{"formula": "trigonal GeO2(10-11) on top of SiO2(100) [I-42d]", "xc": "r2SCAN+rVV10 with HSE06 band edges", "valence band offset Ev(GeO2) − Ev(SiO2) [eV]": 0.08, "conduction band offset Ec(GeO2) − Ec(SiO2) [eV]": -2.32}
{"formula": "hexagonal GdInO3(10-10) on top of orthorhombic InI(001)", "xc": "r2SCAN+rVV10 with HSE06 band edges", "remark": "4f levels left out", "valence band offset Ev(GdInO3) − Ev(InI) [eV]": -2.92, "conduction band offset Ec(GdInO3) − Ec(InI) [eV]": -0.79}
{"formula": "tetragonal LaCuOS(001) on top of zircon-type HfSiO4(100)", "xc": "r2SCAN+rVV10 with HSE06 band edges", "valence band offset Ev(LaCuOS) − Ev(HfSiO4) [eV]": 4.52, "conduction band offset Ec(LaCuOS) − Ec(HfSiO4) [eV]": 0.09}
{"formula": "rhombohedral Ga2O3(01-12) on top of rhombohedral Al2O3(01-12), fit 2", "xc": "DFT-HSE06", "remark": "this method missed its lab check", "valence band offset Ev(Ga2O3) − Ev(Al2O3) [eV]": 0.28, "conduction band offset Ec(Ga2O3) − Ec(Al2O3) [eV]": -3.28, "lab value": "the interface of Al2O3 with Ga2O3: conduction band offset 3.16 eV (Al2O3's edge is the higher, single crystal, Al2O3 by PVD, XPS Kraut method); the interface of Ga2O3 with Al2O3: valence band offset 0.86 eV (Al2O3's edge is the higher, film, sputtered Al2O3, type II, XPS)"}
{"formula": "orthorhombic ZnGeN2(010) on top of tetragonal HfO2(100)", "xc": "r2SCAN+rVV10 with HSE06 band edges", "valence band offset Ev(ZnGeN2) − Ev(HfO2) [eV]": 1.72, "conduction band offset Ec(ZnGeN2) − Ec(HfO2) [eV]": -1.32}
{"formula": "hexagonal MnTe(0001) on top of cubic InAs(111)A", "xc": "r2SCAN+rVV10 with HSE06 band edges", "valence band offset Ev(MnTe) − Ev(InAs) [eV]": 0.82, "conduction band offset Ec(MnTe) − Ec(InAs) [eV]": 1.59}
{"formula": "monoclinic Pb2O3(100) on top of tetragonal CdZnTe2(100) [zincblende (110)]", "xc": "r2SCAN+rVV10 with HSE06 band edges", "valence band offset Ev(Pb2O3) − Ev(CdZnTe2) [eV]": -1.89, "conduction band offset Ec(Pb2O3) − Ec(CdZnTe2) [eV]": -1.43}
{"formula": "trigonal Si3N4(10-10) on top of cubic Li2AgSb(110)", "xc": "r2SCAN+rVV10 with HSE06 band edges", "valence band offset Ev(Si3N4) − Ev(Li2AgSb) [eV]": -2.85, "conduction band offset Ec(Si3N4) − Ec(Li2AgSb) [eV]": 2.63}